DFT results

compound, system, functional, remark, result
AlMe2Cl adsorbed on bare amorphous Al2O3, "coverage 0.90 per nm², intact", HSE06-D3//r²SCAN+rVV10, "not checked against measurements; one small patch, and a learned potential made the glass; counts from the monomer, though the vapour can be largely dimers; at best metastable, as a reacted form is lower in r2SCAN+rVV10", adsorption energy (negative if bound) -2.95 eV
CpH* on TiN(100) (N/Ti termination), -, optB88-vdW//rev-vdW-DF2, the same calculation in rev-vdW-DF2 missed its lab check, adsorption energy (negative if bound) -0.80 eV; formation energy (against CH4(g) and H2(g)) 5.17 eV
di-sec-butylamine adsorbed on α-cristobalite SiO2(101) with 4.9 single silanols per nm², "coverage 0.61 per nm², intact", HSE06-D3//r²SCAN+rVV10, the same calculation in r2SCAN+rVV10 missed its lab check, adsorption energy (negative if bound) -1.12 eV
MeOH adsorbed on amorphous HfO2 with 6.7 F per nm², "coverage 0.84 per nm², intact", HSE06-D3//r²SCAN+rVV10, "not checked against measurements; one small patch, and a learned potential made the glass; the surface is metastable, as it has a lower form; a bond of the surface opens", adsorption energy (negative if bound) -1.46 eV